DFT results

Compound, Symmetry, System, Method, Remark, Result
tetragonal LaCoC2, No. 129, -, PBEsol+DMFT, -, largest paramagnetic-state d-shell local moment at long times 0.145 Bohr magnetons; highest instantaneous on-site magnetic moment of the d electrons 1.445 Bohr magnetons; QP mass enhancement 1.308
CuGeO3, R3c, -, DFT-r2SCAN, doubtful, Cu-site bond length averaged over the 3 nearest neighbours 2.018 Å
Au4Ga3Sb, I4/mmm, -, DFT-r2SCAN, -, average volume per atom 20.3 Å^3/atom
Co2Sb3, R-3c, on the lattice of Mo2Sb3, DFT-HSE06, -, N(E) within ~0.2 eV of E_F 0.470 states/eV per atom
trigonal Nb2Re2STe7, No. 156, -, rVV10, doubtful, net magnetization 0.08 Bohr magnetons per atom
orthorhombic TaNb2C3, No. 71, at 3 GPa, DFT-PBEsol, -, average volume per atom 10.9 Å^3/atom
tetragonal Ca2Ag8BiSb, No. 115, -, SG4, doubtful: it includes the strain energy of another functional's geometry, E_form -0.24 eV per atom
hexagonal GeI2 (germanium diiodide), No. 186, on the lattice of GeAt2, MS2, -, electron effective mass 0.34 m0